Calculated properties

| Formula | Case | Theory | Remark | Result |
|---|---|---|---|---|
| polar orthorhombic (Pca21) Hf0.25Zr0.75O2 with Ba on 6.25% of the cation sites and compensating vacancies on 3.12% of the O sites | zero stress, one Zr23Hf7Ba2O62 special quasirandom structure (SQS) | r²SCAN+rVV10 | - | ⟨ε^S⟩, static relative permittivity 24.7; static relative permittivity εr along the long axis a at constant strain 22.1; εb at fixed strain (static) 24.6; ε33^S (static, polar axis c) 27.4 |
| monoclinic (P21/c) HfO2 with Dy on 6.25% of the cation sites and compensating vacancies on 1.56% of the O sites | stress-free, one quasi-random Hf30Dy2O63 cell | r²SCAN+rVV10 | - | ⟨ε^S⟩, static relative permittivity 17.0; smallest principal component of the clamped static dielectric tensor 14.4; intermediate principal static dielectric constant at constant strain 17.6; largest principal static dielectric constant at fixed strain 19.1 |
| Mg/W co-substituted ZrO2 (monoclinic, P21/c) with cation fractions of 3.12% and 3.12%, respectively | zero stress, one Zr30MgWO64 special quasirandom structure (SQS) | PBEsol | - | ⟨ε^S⟩, static relative permittivity 21.1; smallest principal component of the clamped static dielectric tensor 17.2; intermediate principal static dielectric constant at constant strain 22.1; largest principal static dielectric constant at fixed strain 24.1 |
| polar orthorhombic (Pca21) Hf0.5Zr0.5O2 with Mg on 3.12% of the cation sites and compensating vacancies on 1.56% of the O sites | (111)-oriented film at -2% biaxial strain, single Zr16Hf15MgO63 special quasirandom structure | r²SCAN+rVV10 | not checked against measurements | ⟨ε^S⟩, static relative permittivity 22.0; out-of-plane static relative permittivity of the film, strain-clamped 23.4; average ion-clamped dielectric constant ε∞ 4.83; static relative permittivity εr along the long axis a at constant strain 18.9; εb at fixed strain (static) 22.8; ε33^S (static, polar axis c) 24.3 |